Calculated properties

HSE predicts that N on O's site next to interstitial H in alpha-quartz SiO2 in P3221 (charge +1, spin 1/2, about C1 symmetry, nucleus: N with 1 H at 1.03 Å and 2 Si at 1.80 to 1.81 Å, part of the defect and with the most spin) has a ¹⁴N principal hyperfine coupling constant (smallest in magnitude) of -9.62 MHz, an intermediate-magnitude principal value of the ¹⁴N hyperfine tensor of -9.68 MHz, a ¹⁴N hyperfine A-tensor eigenvalue with the largest absolute value of 117 MHz and a core contribution to A_iso(¹⁴N) of -42.1 MHz.